Calculations on monoclinic NiAgSn₂ in P2₁/m with PBEsol yield a mean distance d_avg of the 9 nearest atoms from the Ag site of 2.839 Å.